With r2SCAN with HSE06 band edges, we obtain for a Mn dopant on a Mg site (Mn_Mg) in Mg₂GeSe₄ (Pnma, orthorhombic) (site 4a at 0 0 0, in the growth that favours it most) a defect formation energy at mid-gap of 0.06 eV.
With r2SCAN shifted to the HSE06 gap, we obtain for Na2AgPtO4 (P2/m) an α_direct at λ = 589 nm of 47 per μm.
Calculations on UH₂Br (R3̄m, rhombohedral) with r2SCAN+rVV10 shifted to the HSE06 gap yield a n(589 nm) of 2.10.
With r2SCAN with HSE06 band edges, we obtain for O vacancy in Cd2ZnO3 (Imm2) (site 2b at 0 0.5 0.72, in the growth that favours it most) (remark: further charges may be stable) a defect formation energy at mid-gap of -0.81 eV.
With r2SCAN with spin–orbit coupling, we obtain for Hf₂ZrCo (Cmcm, orthorhombic) an orbital contribution to the Zr magnetic moment with spins oriented along the c axis of -0.009 Bohr magnetons and a μ_orb of Zr (spins ∥ a) of -0.007 Bohr magnetons.
With HSE06 with spin–orbit coupling, we obtain for conduction electrons in Ca₂MgSb₂ (Cmc2₁, orthorhombic) a peak thermoelectric power factor per relaxation time at 900 K for a thermopower magnitude of 100 μV/K or more of 19 ×10¹⁰ W/(m K² s).
With r2SCAN, we obtain for gold-197 Mössbauer spectra of Ta₂Co₂Au (P4/mbm, tetragonal) a ΔE_Q(Au) of 2.45 mm/s, a principal component of the electric field gradient at the gold site of 23.1 ×10²¹ V/m² and an Au quadrupolar asymmetry parameter η_Q of 0.00.
Calculations on a CuPd(110) coating on LaInO₃(010) with r2SCAN+rVV10 with HSE06 band edges yield an n-SBH of 2.40 eV.
With r2SCAN with spin–orbit coupling, we obtain for MnV₂Se₄ (C2/m, monoclinic) an orbital contribution to the Mn magnetic moment with spins oriented along the c axis of 0.018 Bohr magnetons, an orbital contribution to the V magnetic moment with spins oriented along the c axis of -0.016 Bohr magnetons and an orbital magnetic moment of manganese with spins along the b axis of 0.015 Bohr magnetons.
With DD-RSH-CAM, we obtain for a K dopant on a Ba site (K_Ba) in double perovskite Ba₂YSbO₆ (remark: further charges may be stable) a trap level E_t − E_v (+/0) of 1.31 eV and a trap depth E_c − E_t (+/0) of 5.84 eV.
With r2SCAN with spin–orbit coupling, we obtain for Ra₂GdOsO₆ (Fm3̄m, cubic) an orbital contribution to the Gd magnetic moment with spins oriented along the c axis of 0.034 Bohr magnetons, an orbital contribution to the Os magnetic moment with spins oriented along the c axis of -0.079 Bohr magnetons, a Gd orbital moment for magnetization along [110] of 0.016 Bohr magnetons, an Os orbital moment for magnetization along [110] of -0.078 Bohr magnetons and an O orbital moment for magnetization along [110] of 0.008 Bohr magnetons.
With BEEF-vdW, Reuss's bound, as under hydrostatic pressure, we obtain for alpha-germanium telluride a compression modulus of 21 GPa. Experimentally, GeTe (R3m) has a bulk modulus of 49.9 GPa.
With r2SCAN with spin–orbit coupling, we obtain for Co₃MnTe₄ (P4̄3m, cubic) a MAE density of 0.13 MJ/m³ and a magnetocrystalline energy of 0.042 meV per magnetic atom.
With HSE06 with spin–orbit coupling, we obtain for AgMnO₄ (silver permanganate) (P2₁/c, monoclinic) an intrinsic charge-carrier density (n_i, 600 K) of 6.7e+14 cm^-3.
With r2SCAN, we obtain for SrLa2Y (R-3m) a magnitude of e²qQ/h at the La site of 7.08 MHz, a highest zero-field quadrupole resonance frequency of the La nuclei of 1.52 MHz and a principal component of the electric field gradient at the yttrium site of 3.01 ×10²¹ V/m².
With HSE06, we obtain for interstitial Mg in MgZnSe2 (Pmn21) a trap level E_t − E_v (2+/0) of 2.05 eV and a trap depth E_c − E_t (2+/0) of 0.95 eV.
With r2SCAN with spin–orbit coupling, we obtain for CsKMnCl₄ (P2₁/m, monoclinic) a Mn orbital moment for magnetization along [1 0 0.58] of 0.005 Bohr magnetons and an orbital magnetic moment of manganese with spins along the b axis of 0.005 Bohr magnetons.
Calculations on a Cl dopant on an O site (Cl_O) in YSc₃O₆ (P2₁/m, monoclinic) (site 2e at 0.12 0.25 0.96, in the growth that favours it most) with r2SCAN with HSE06 band edges (remark: further charges may be stable) yield a defect formation energy at mid-gap of 0.42 eV.
Calculations on a Ta dopant on a Hf site (Ta_Hf) in orthorhombic-II hafnia with r2SCAN with HSE06 band edges (remark: further charges may be stable) yield a trap level E_t − E_v (+/0) of 4.22 eV and a trap depth E_c − E_t (+/0) of 0.75 eV.
Calculations on a Ti-site vacancy (V_Ti) in Ti₂Ni₂AlBi (I4̄2d, tetragonal) with HSE06 yield a trap level E_t − E_v (3-/4-) of 0.60 eV and a trap depth E_c − E_t (3-/4-) of 0.06 eV.
Calculations on F-43m BAs(100) on P4/nmm LaOCl(001) with r2SCAN+rVV10 yield a shortest film–substrate distance of 2.13 angstrom.
With r2SCAN with spin–orbit coupling, we obtain for Sr₂CoZnN (P4/mmm, tetragonal) a MAE density of -0.45 MJ/m³ and a magnetocrystalline energy of -0.30 meV per magnetic atom.
With r2SCAN with spin–orbit coupling, we obtain for TaMnRu2 (Fm-3m) a Mn orbital moment for magnetization along [1 1 1̄] of 0.026 Bohr magnetons, a Ru orbital moment for magnetization along [1 1 1̄] of 0.010 Bohr magnetons, a Mn orbital moment for magnetization along [1 1̄ 0] of 0.030 Bohr magnetons and a Ru orbital moment for magnetization along [1 1̄ 0] of 0.007 Bohr magnetons.
Calculations on CuAu-type copper indium telluride with r2SCAN+rVV10 and r2SCAN yield a hole-polaron mass m_pol of 0.63 m_e.